r2SCANh gives SrMg3SnN4 in Cm an atomic volume of 14.0 Å3/atom.

r2SCANh gives PrLuO3 in Pnma an E_f of -3.74 eV per atom.

HSE gives ZnCuAgSiTe₄ in I4̄ an atomic volume of 28.5 Å3/atom.

GGA-PBEsol predicts that SmKB₁₂ in Fm3̄m has a G of 104 GPa and a Young modulus of 255 GPa.